| compound | space group | system | method | E_sol(Tc_Hf) [eV] | solution energy of Tc on the Hf site at saturation [eV] | volume change per Tc atom substituting for Hf [Å³] |
|---|---|---|---|---|---|---|
| monoclinic Hf5ScN4 | No. 12 | single technetium impurity atom | r2SCAN | 1.59 | 2.48 | -6.5 |